1. α-cristobalite GeO<sub>2</sub> (space group P4<sub>1</sub>2<sub>1</sub>2, tetragonal), +1.6% (100) biaxial strain: r²SCAN hole mass (harmonic mean over directions) 2.783 m_e, energy relative to the unstrained cell 0.667 meV/atom, mean in-plane stress, positive in tension 0.762 GPa
2. BeZn4Te5 (space group I-4): v2-sregTM hole mass (harmonic mean over directions) 0.258 m_e